Computed values

| Compound | Symmetry | System | Theory | ρ₀λ product along a (constant mean free path approximation) [×10⁻¹⁶ Ω m²] | Resistivity–mean free path product for transport along c, constant-λ approximation [×10⁻¹⁶ Ω m²] | Resistivity scaling figure of merit ρλ (constant-λ approximation, from orientation-averaged σ) [×10⁻¹⁶ Ω m²] |
|---|---|---|---|---|---|---|
| LaRhSi3 | I4mm | r2SCAN structure | LAK | 16.6 | 18.2 | 17.1 |